Simulation summary

Q: What does rev-vdW-DF2 give for SiCl2N(C(CH3)(NCH(CH3)2))(CH(CH3)2) adsorbed on Ni/Si-terminated NiSi(010) (axes b < a < c)?
A: The shortest C–Si bond length between adsorbate and surface is 1.99 angstrom, the shortest N–Si bond length between adsorbate and surface is 1.77 angstrom, the shortest N–Ni bond length between adsorbate and surface is 2.25 angstrom, the shortest Si–Ni bond length between adsorbate and surface is 2.22 angstrom, the C–C bond distance in the adsorbate is 1.53 angstrom and the maximum C-N bond length within the adsorbate is 1.57 angstrom.